Simulation summary

| formula | space group | case | functional | remark | result | expt. |
|---|---|---|---|---|---|---|
| amorphous SiO<sub>2</sub> with a methylated surface, used as a model of SiOCH, having 2.8 Si-CH<sub>3</sub> and 1.4 OH per square nanometer | - | reaction O-H* + BCl3 → O-BCl2* + HCl, 1.45 nm² cell, gas at 10 Pa | transition-state theory on ωB97M-V//r2SCAN+rVV10 | r2SCAN+rVV10 missed its lab check on sticking probabilities; one patch of a glass that a learned potential made; the slab may have a lower form | Arrhenius activation energy of the reaction from the adsorbed state at 250 °C 0.64 eV; log10(k/s⁻¹) from the adsorbed state at 250 °C 6.8; common logarithm of the rate coefficient for the reverse process (per second) at 250 °C 1.3; log10 of the fraction of impinging molecules that react at 250 °C -6.0 | - |
| InGaZnO4 | P2/m | Cr on Ga's site, with its cations ordered, net spin 2 μB at charge +1 and 3 μB at charge 0 | r2SCAN + one-dimensional multiphonon theory with HSE06 coupling | other routes probably dominate; depends on where the coupling is taken; such values missed their lab check badly, and real capture can be far faster | direct multiphonon electron capture cross-section at 300 K, charge state +1 3e-19 cm² | - |
| W<sub>3</sub>CoB<sub>3</sub> | Cmcm | r2SCAN structure, axes a < b < c | LAK + Boltzmann transport with a constant mean free path | not checked against measurements | [ρ(B) − ρ(0)]/ρ(0) (orbital, B ⊥ J, mean of three axes, Bλ = 100 T nm) 4.6 %; [ρ(B) − ρ(0)]/ρ(0) (orbital, B ⊥ J, mean of three axes, Bλ = 1000 T nm) 95 %; longitudinal orbital MR (three-axis average, field × mean free path = 100 T nm) 2.3 %; longitudinal orbital MR (three-axis average, field × mean free path = 1000 T nm) 33 % | - |
| tantalum | Im-3m | unsupported (100) film with a thickness of 0.5 nm, made, 3 atomic layers | PBEsol on rescaled r2SCAN geometries | - | DOS at E<sub>F</sub> 0.811 states/(eV atom) | - |
| amorphous In-Ga-Zn oxide (In:Ga:Zn = 2:1:2) | - | Zn atom (bonded to 4 O; 3.95 Å from the defect) at an O vacancy holding one H (charge -1; as H on metal; the missing O was bonded to 1 In, 1 Ga and 1 Zn; nearest metals Ga at 1.8 Å, Zn at 2.0 Å, In at 2.5 Å, Zn at 3.0 Å and Zn at 3.3 Å) | DFT (r2SCAN) | not checked against measurements; a learned potential made the glass; it may ionize in a larger cell; metals trap two of the electrons, and in HSE06 such forms are almost never as stable as charge +1; includes a lasting rearrangement of the glass; without the cell's charged background, about 0.2 eV higher per unit of positive charge; with the core hole its sign may differ | initial-state contribution to the Zn 1s binding energy shift from the average over Zn atoms in the defect-free film 0.10 eV; initial-state ΔBE(Zn 1s) vs. the same atom without the defect -0.01 eV | - |
| rutile TiO2 with 1 Lu for Ti and 1 F for O in 8 formula units | - | lowest arrangement found, stress-free, space group Imm2, the ideal rutile cell's axes a ≤ b | DFT (LDA) | the same calculation in r2SCAN+rVV10 missed its lab check; undoped rutile TiO2 comes out much too soft | frequency of the soft mode polarized along a 79 cm⁻¹; polar soft-mode frequency ω<sub>SM</sub> along b 79 cm⁻¹; wavenumber of the soft transverse optical phonon polarised along c 180 cm⁻¹; proportion of the ionic dielectric response along a arising from the soft phonon 0.13; soft-mode share of the b-axis lattice permittivity 0.13; relative contribution of the soft mode to the lattice dielectric constant along c 0.45 | - |
| interstitial H in amorphous In-Zn oxide (In:Zn = 1:1) | - | 162-atom sample no. 3 | hybrid DFT (HSE06) | a learned potential made the glass; not checked against measurements; the RPA puts such levels lower in energy | charge transition level ε(+1/-1) below the CBM using the lowest-energy site of each charge state (-1 state restricted to the hydride) -1.32 eV; (+1/-1) charge transition level below the conduction band minimum, between the most stable site of each charge state -1.09 eV | - |
| beta-silicon nitride | P6<sub>3</sub>/m | phosphorus replacing silicon, in its lowest form at each charge | hybrid DFT (HSE06) | not checked against measurements | defect level E(+1/-1) − E<sub>v</sub>, hydrostatic strain with ΔV/V₀ = -1.5% 4.077 eV; defect level E(+1/-1) − E<sub>v</sub>, hydrostatic strain with ΔV/V₀ = +1.5% 3.955 eV; ε(+1/-1) − E<sub>VBM</sub> at -2% biaxial (001) strain 4.212 eV; ε(+1/-1) − E<sub>VBM</sub> at +2% biaxial (001) strain 3.772 eV; defect level E(+1/-1) − E<sub>v</sub> in the most stable orientation, uniaxially stressed along [100] to -1% strain 4.026 eV; defect level E(+1/-1) − E<sub>v</sub> in the most stable orientation, uniaxially stressed along [100] to +1% strain 3.979 eV | - |
| H_i defect in amorphous In-Ga-Zn oxide, cation ratio In:Ga:Zn = 3:1:1 | - | 168-atom sample no. 2 | HISS | a learned potential made the glass; the activation energy is too high, to judge by measurements; the highest saddle's energy is only estimated | percolation barrier for migration, referenced to the deepest site, charge +1 1.57 eV | - |
| alumina | - | primary knock-on aluminum atom, corundum structure, bonded to 6 O, 190-atom cell at 0 K, kicked about 3° off [0001], 46° from pointing at a bonded neighbour, on a line that passes 0.1 Å from the Al atom 2.6 Å ahead, one trajectory after a recoil of 27.1 eV | r2SCAN molecular dynamics | - | time to peak potential energy 11.4 fs; distance of the primary knock-on atom (PKA) from its initial position when the potential energy is highest 1.25 Å; shortest Al-Al interatomic distance in the supercell during the trajectory 1.57 Å; minimum Al–O distance reached in the cell 1.50 Å; shortest O-O interatomic distance in the supercell during the trajectory 2.25 Å | - |
| pristine Mo(110) | - | bis(diethylamino)silane adsorbed on a full inhibitor layer of aniline (bound by aniline → C6H6N* + ½ H2; 2.6 per nm²), 1.54 nm² cell | transition-state theory on rev-vdW-DF2//r2SCAN+rVV10 | not checked against measurements; with estimated vibrations | log10(k<sub>des</sub>/s⁻¹) for molecular desorption at 150 °C 12.1 | - |
| zirconium nitride | Fm-3m | solute Sn atoms, rich limits set by the pure elements or spontaneous vacancies, ignoring other compounds | PBEsol on r2SCAN geometries | the same calculation in r2SCAN missed its lab check | Zr-rich equilibrium activation enthalpy of diffusion via V_N, with its most stable site as the zero of energy 3.92 eV; Q (V_N mechanism, equilibrium, N-rich, from the most stable site) 12.84 eV | - |
| a shorted capacitor of polar (Pca21) Hf0.5Zr0.5O2 (111) between Ru(0001) electrodes | - | 6 cation planes thick, ordered alloy, hcp Ru strained to fit the film, abrupt single-domain model, polarization counted from cubic fluorite, with 1/2 O added and 1/2 H added for each outermost cation at its top interface, polarized toward the top interface, at the interface that the polarization points toward | r2SCAN+rVV10 | not checked against measurements; the film became distorted at an interface; the film reconstructed here | areal density of O-H bonds 2.2 per nm²; shortest length of O-H bonds 0.98 Å; mean length of O-H bonds 0.98 Å | - |
| C15 TiCr<sub>2</sub> | - | - | RPBE | - | a 6.9099 Å | a = 6.93 Å (C15, Ti positions partly replaced by Cr) |
| homogeneous gas reaction in which WOCl<sub>4</sub> and Al(C<sub>2</sub>H<sub>5</sub>)<sub>3</sub> swap ligands to yield WO(C<sub>2</sub>H<sub>5</sub>)Cl<sub>3</sub> and Al(C<sub>2</sub>H<sub>5</sub>)<sub>2</sub>Cl | - | - | ωB97X-D3(BJ) | - | distance between the W and Cl atoms of the reacting bond in the first reactant 2.28 Å; Mayer bond order of the first reactant's reacting tungsten–chlorine bond 1.10; atomic charge of W in the first reactant from Hirshfeld population analysis 0.69 e; separation between the Al and C atoms of the second reactant's reacting bond 1.96 Å; MBO of the reacting Al–C bond in reactant 2 1.03; Hirshfeld atomic charge q(Al) in the second reactant 0.57 e | - |
| monoclinic hafnium oxide | P2<sub>1</sub>/c | osmium replacing hafnium, net spin 2 μB at charge +2 and 3 μB at charge +1 | HISS | a lower electronic state was found; the host also self-traps holes; such values missed their lab check | vertical optical emission energy, defect to valence band, charge +1 before capture 0.07 eV; vertical optical ionization energy, hole to the valence band, initial charge state +2 3.46 eV | - |